Calculated properties

r2SCAN meta-GGA gives KAl₂NbO₆ (space group #146) a calculated energy gap of 3.46 eV.

DFT (PBEsol) predicts that ordered KSnP₀.₅Sb₀.₅ (space group #156) has a cell volume per atom of 32.2 Å^3/atom.

As measured, TaCo2Al (Fm-3m) has a saturation moment per atom of 0.375 μB (L2_1). BLYP gives TaCo2Al (space group Fm-3m) a magnetic moment per atom of 0.50 Bohr magnetons per atom.

WC gives Mg2SeTe (space group P4/mmm) (remark: doubtful) a harmonic average of the effective mass of holes over crystal directions of 0.315 m0.